DFT results

crystal, symmetry, system, functional, remark, result
3R-molybdenum disulfide, "R3m, No. 160", Ca at the Mo position (Ca_Mo), DD-RSH-CAM, a further charge may be stable; a charge may not be stable, minimum stable charge state -3 e
excess Mo atom in non-crystalline WO3, -, E_F = E_g/2 above the VBM, DD-PBE0 on r2SCAN geometries, not checked against measurements; a learned potential made the glass, charge state with the lowest formation energy 6 e
Si(100)-(2×1):H (one H per dimer atom), -, "reaction Si-H* + BCl3 → Si-Cl* + BHCl2 (ligand's swap with surface hydrogen), calculated in a cell of 1.18 square nanometers", r2SCAN+rVV10, "its k-points omit Γ, so the gap may be too wide", "slab ε_LUMO referenced to the vacuum level (after the step, any evolved gas removed) -3.78 eV"
anatase (titanium dioxide), -, "N at the O position (N_O), total magnetic moment 1 μB for q = +6 and 0 μB for q = +5, metastable configuration at q = +6", HSE06, "it has rearranged away from the named sites; one charge is never the lowest (negative U); an unsure charge correction; the carrier changes its orbital on the way; from an extrapolated curve; such barriers missed their lab check, and real ones can be far lower", "classical electron-capture energy barrier from the crossing of the configuration-coordinate curves, initial charge +6 0.59 eV; Marcus barrier for electron capture in charge state +6 0.88 eV"